Calculated properties

HISS run on wurtzite GaN (space group P63mc), Mg on Ga's site next to Zn on Ga's site, net spin 1 μB at charge -1 and 0 μB at charge -2 (remark: the pair isn't bound at some charges; such values missed their lab check) finished: E_em for electron capture at q = -1 (vertical, if radiative) = 1.92 eV, Franck-Condon photoionization energy for electron release from charge -2 = 3.31 eV, E_em for hole capture at q = -2 (vertical, if radiative) = 0.75 eV, E_abs for hole photoemission to the valence band from q = -1 (vertical) = 2.14 eV
PBE0-D3(BJ)/SMD//B3LYP-D4 run on HF-mediated oxidation of the Si-Si linkage of cluster SiH(SiH3)F-SiH3 (silicon model) by peracetic acid in H2O, 3 further explicit waters, etchant at 1 mol/L, its parts already together, multistep oxidation (remark: this method missed its lab check; the change with temperature is unreliable) finished: decadic logarithm of the Eyring–Polanyi rate per bond in s⁻¹ at 80 °C with the pre-formed etchant complex at 1 mol dm⁻³ = 1.4
RPBE ΔSCF on r2SCAN+rVV10 geometries run on bare TiN(100), surface Ti atom (bonded to 5 N, and to Si of the adsorbate; 0.1 Å below the adsorbate-free surface's top heavy atom; one of 2 alike) beside the adsorbed product of the step SiCl3* → SiCl2* + Cl* (earlier: Si2Cl6 dissociates at its bond to SiCl3; SiCl3 = trichlorosilyl), coverage 0.86 per nm² (remark: its lab check passed, but had no case like this; the program warned about the relaxation's electronic state; its calibration, in a metal, may not carry over; the product may have lower forms) finished: Ti 2p3/2 binding energy (referenced to the Fermi level, calibrated to one measured line) = 454.66 eV
r2SCAN molecular dynamics run on tungsten diselenide, Se primary knock-on atom (PKA), 2H polytype, bonded to 3 W, 150-atom cell at 0 K, at r2SCAN+rVV10's lattice, kicked along [-0.11 -0.89 1 -0.55], 104° from pointing at a bonded neighbour, on a line that passes 1.2 Å from the Se atom 4.9 Å ahead, one trajectory after a recoil of 11.9 eV (remark: may be off, as a trajectory didn't conserve energy well) finished: distance of the primary knock-on atom (PKA) from its initial position at 60.92 fs = 2.48 angstrom, distance of the primary knock-on atom (PKA) from its initial position at 95.43 fs = 2.99 angstrom, distance of the primary knock-on atom (PKA) from its initial position at 139.47 fs = 2.97 angstrom, distance of the primary knock-on atom (PKA) from its initial position at 206.97 fs = 3.01 angstrom, distance of the primary knock-on atom (PKA) from its initial position at 311.97 fs = 3.46 angstrom, distance of the primary knock-on atom (PKA) from its initial position at 461.97 fs = 4.39 angstrom
r2SCAN+rVV10 run on a shorted capacitor of polar (Pca21) Hf0.5Zr0.5O2 (111) between Ru(0001) electrodes, 6 cation planes thick, ordered alloy, hcp Ru strained to fit the film, abrupt single-domain model, polarization counted from cubic fluorite, with Mo in place of the metal of the electrode's first plane at its top interface, polarized toward the top interface (remark: not checked against measurements) finished: modification-induced shift of the top electron barrier height relative to the unmodified interface = -0.74 eV
RPBE run on grain boundary diffusion of Nb in bcc Mo along the Σ3(111)[1-10] symmetric tilt boundary (remark: the same calculation in r2SCAN missed its lab check) finished: energy barrier for migration along [1-10] of the pair formed by Nb on a Mo site and a Mo vacancy = 1.33 eV, energy barrier for migration along [11-2] of the pair formed by Nb on a Mo site and a Mo vacancy = 1.33 eV, energy barrier for Nb interstitial or interstitialcy migration along [1-10] = 1.91 eV, energy barrier for Nb interstitial or interstitialcy migration along [11-2] = 1.91 eV
r2SCAN run on a-In–Ga–Zn–O with cation ratio In:Ga:Zn = 3:2:1, Ga atom (bonded to 5 O; 4.00 Å from the defect) at an O vacancy holding one H (charge -1; as H on metal; the missing O was bonded to 1 In and 2 Ga; nearest metals Ga at 1.8 Å, In at 2.4 Å, Ga at 2.8 Å, In at 3.4 Å and Ga at 3.5 Å) (remark: not checked against measurements; a learned potential made the glass; it may ionize in a larger cell; metals trap two of the electrons, and in HSE06 such forms are almost never as stable as charge +1; without the cell's charged background, about 0.2 eV higher per unit of positive charge; with the core hole its sign may differ) finished: Ga 1s binding energy shift in the initial-state approximation, relative to the Ga mean in the pristine film = -0.17 eV, Ga 1s binding energy shift without final-state effects, relative to the same atom in the absence of the defect = 0.13 eV
RPBE ΔSCF on r2SCAN+rVV10 geometries run on bare Rh(111) surface, C atom (in C8H13Pt; bonded to H, 2 C and Pt; one of 4 alike) of the adsorbed product of the step Pt(MeCp)Me3 → Pt(MeCp)Me2* + Me*, coverage 1.01 per nm² (remark: not checked against measurements; the product may have lower forms; a charge-transfer final state, so the main line may lie higher) finished: core-level C 1s binding-energy shift (relative to C bonded to H, 2 C and Pt in gaseous Pt(MeCp)Me3, C-C 1.43 Å, C-Pt 2.33 Å, after adding the adsorbate-free surface's work function) = -0.81 eV